DFT results

compound & system & functional & remark & initial-state Zn 1s core-level binding energy shift relative to the Zn average in the defect-free film [eV] & change in the atom's initial-state Zn 1s binding energy on introducing the defect [eV] \\
\hline
amorphous gallium-zinc oxide (1:5 Ga:Zn) & Zn atom (with a share of the trapped electrons; neighbours O at 2.01, 2.04 and 2.05 Å; nearest metal Ga at 2.46 Å; 1.75 Å from the defect) at an O vacancy holding one H (charge -1; as H on metal; the missing O was bonded to 1 Ga and 3 Zn; nearest metals Ga at 1.6 Å, Zn at 1.7 Å, Zn at 2.1 Å, Zn at 2.2 Å and Zn at 3.0 Å) & r2SCAN meta-GGA & not checked against measurements; a learned potential made the glass; it may ionize in a larger cell; metals trap two of the electrons, and in HSE06 such forms are almost never as stable as charge +1; without the cell's charged background, about 0.2 eV higher per unit of positive charge; with the core hole its sign may differ & 0.29 & 0.31 \\
amorphous gallium-zinc oxide (2:1 Ga:Zn) & Zn atom (bonded to 4 O; 2.65 Å from the defect) at interstitial H (charge -1; as H on metal; nearest metals Ga at 1.7 Å, Ga at 1.8 Å, Zn at 2.7 Å, Zn at 3.0 Å and Ga at 3.1 Å) & r2SCAN meta-GGA & not checked against measurements; a learned potential made the glass; usually not the lowest form at this charge; without the cell's charged background, about 0.2 eV higher per unit of positive charge; with the core hole its sign may differ & -0.17 & -0.17 \\
amorphous gallium-zinc oxide (1:2 Ga:Zn) & Zn atom (bonded to 4 O; 3.33 Å from the defect) at an O vacancy with one H 3.9 Å away (charge -1; as H on metal; the missing O was bonded to 1 Ga and 3 Zn; the metals nearest to the vacant site are Zn at 1.5 Å, Zn at 1.6 Å, Zn at 1.8 Å, Zn at 2.0 Å and Zn at 3.3 Å) & r2SCAN meta-GGA & not checked against measurements; a learned potential made the glass; metals trap two of the electrons, and in HSE06 such forms are almost never as stable as charge +1; without the cell's charged background, about 0.2 eV higher per unit of positive charge; with the core hole its sign may differ & -0.32 & -0.13 \\
amorphous indium-zinc oxide (2:1 In:Zn) & Zn atom (bonded to 4 O; 3.75 Å from the defect) at an O vacancy holding two H (charge 0; as two H on metals; the missing O was bonded to 4 In; nearest metals In at 2.1 Å, In at 2.3 Å, In at 2.4 Å, In at 2.8 Å and Zn at 3.7 Å) & r2SCAN meta-GGA & not checked against measurements; a learned potential made the glass; with the core hole its sign may differ & -0.35 & -0.16 \\